{"formula": "SiO₂/GaN system (polar GaN orientations)", "case": "O atom (bonded to 1 Si at 1.59 Å and 1 Ga at 1.78 Å with an angle of 123°; 2.8 Å from the defect's centre; 1.5 Å into the amorphous SiO2 from the interface at the N face (000-1) of GaN) at an N dangling bond (backed by three Ga) with S in place of the N (charge 0; 0.4 Å into the GaN from the interface at the N face (000-1) of GaN) in a stack", "xc": "PBEsol ΔSCF on HSE06 geometries", "remark": "atoms' shifts narrowly missed their lab check; one small model of the interface", "O 1s core-level shift with respect to the mean binding energy in the interior of a-SiO₂ without the defect [eV]": -1.38, "O 1s binding energy shift due to initial-state effects, relative to the line averaged over the interior of the amorphous SiO₂ before the defect is introduced [eV]": -0.48, "final-state relaxation component of the oxygen 1s photoemission shift from the average line inside the amorphous SiO₂ before the defect is introduced [eV]": -0.90}
{"formula": "amorphous HfO₂ film on amorphous In₂O₃", "case": "O atom (bonded to 1 H at 1.00 Å, 1 Hf at 2.22 Å and 2 In at 2.31 to 2.35 Å; bonded to the added H; 0.7 Å into the amorphous In2O3 from the interface) at interstitial H (charge +1; 1.0 Å into the amorphous In2O3 from the interface) in a stack", "xc": "HSE06 ΔSCF", "remark": "atoms' shifts narrowly missed their lab check; one small model of the interface", "O 1s core-level shift with respect to the mean binding energy in the interior of a-In₂O₃ without the defect [eV]": 1.46}
{"formula": "α-cristobalite SiO2(101) with 4.9 single silanols per nm²", "case": "O atom (in C5H5O3Ru; bonded to O and C; one of 2 alike) of the adsorbed product of the step O-Ru(C5H5)* + O3 → O-Ru(C5H5O3)* (earlier: RuCp2 binds at O-H and loses Cp as CpH), coverage 0.61 per nm²", "xc": "r2SCAN ΔSCF on r2SCAN+rVV10 geometries", "remark": "not checked against measurements; the product may have lower forms", "O 1s core-level shift with respect to O bound to another O in gaseous O₃ [eV]": -2.64, "initial-state component of the O 1s binding-energy shift with respect to O bonded to one other O in the free O₃ molecule [eV]": -0.89, "core-hole relaxation part of ΔEB(O 1s) w.r.t. O bound to a neighbouring O in gas-phase O₃ [eV]": -1.75}
{"formula": "amorphous Ga-Zn mixed oxide with a molar Ga-to-Zn ratio of 5:1", "case": "O atom (neighbours Ga at 1.83 Å (which has 4 O), Ga at 1.92 Å (4 O), Ga at 1.96 Å (5 O), Zn at 2.39 Å (5 O); 3.71 Å from the defect) at an O vacancy (charge +2; the missing O was bonded to 3 Ga; nearest metals Ga at 1.9 Å, Ga at 2.6 Å, Ga at 2.8 Å, Ga at 3.0 Å and Ga at 3.0 Å)", "xc": "HSE06 ΔSCF on r2SCAN geometries", "remark": "not checked against measurements; a learned potential made the glass; includes a lasting rearrangement of the glass; without the cell's charged background, about 0.2 eV higher per unit of positive charge", "O 1s core-level binding energy shift relative to the O average in the defect-free film [eV]": 0.46}